First-principles data

According to rev-vdW-DF2, the band of the skeletal bend at C bonded to three C and Ru (mixed with the C-C stretch of CH3 bonded to C; the highest in wavenumber of 4 such; one mode per cell) at the reacting site after the step O-H* + Ru(EtCp)(dmpd) → O-Ru(dmpd)* + EtCpH (dmpd = 2,4-dimethylpentadienyl) on OH-terminated α-cristobalite SiO₂(101) with 4.9 single Si-OH groups per nm² (cell area 1.6 nm²) (remark: not checked against measurements; the product may have lower forms) has an infrared intensity (per cell, field normal to the surface) of 3.6 km/mol.